Calculated properties

1. Si2H6 adsorbed on Si-terminated IrSi(011) (axes b < a < c) precovered with 5.1 F per nm², 1.57 nm² cell: rev-vdW-DF2 (remark: an adsorbed state may be short-lived; it may split as it lands) shortest H–Ir bond length between adsorbate and surface 1.92 Å, maximum Si-H bond length within the adsorbate 1.57 Å, length of the Si–Si bond in the adsorbed state 2.37 Å
2. H adatom on Ir(211) with 1.6 MeCp per nm² preadsorbed, surface cell area 1.82 nm²: rev-vdW-DF2 shortest H–Ir bond length between adsorbate and surface 1.79 Å